Crystal & Symmetry & Case & Functional & Remark & Result \\
\hline
monoclinic zirconium oxide & - & Os$_\text{Zr}$, charge 0, spin 1, about C1 symmetry, nucleus: Zr with 7 O at 2.05 to 2.26 Å, 3.19 Å from the atom with the most spin & DD-PBE0 on HSE06 geometries & hardly checked against measurements for such a metal; the isotropic part lacks core polarization & ⁹¹Zr anisotropic hyperfine coupling constant b (A∥ = a + 2b) -0.82 MHz \\
zinc-blende InP & F-43m & N on P's site next to P on In's site, charge +1, spin 1/2, about C3v symmetry, nucleus: In with 4 P at 2.55 to 2.56 Å, 4.43 Å from the atom with the most spin, mean of 3 alike & r2SCAN on HSE06 geometries & this charge is never the stable one; the isotropic part lacks core polarization; in a test radical the isotropic part was over 25% off the all-electron value & ¹¹⁵In isotropic hyperfine constant -8.51 MHz; axial hyperfine parameter b for indium-115 (with A∥ = a + 2b) -0.39 MHz \\
wurtzite GaN & P63mc & Al on Ga's site next to interstitial N, charge +3 & r2SCAN & - & mean QTAIM charge q(Ga) of 3 atoms 3.5 Å from the centre of the defect 1.56 e; mean QTAIM charge q(N) of 2 atoms 4.9 Å from the centre of the defect -1.58 e \\
the product complex of the gas-phase protolysis Ru(OH)2F3 + H2O → Ru(OH)3F2 + HF & - & doublet & ωB97M-V//ωB97X-D3(BJ) & not checked against measurements & relative enthalpy ΔH at 298 K (isolated reactants taken as zero) -75.6 kJ/mol \\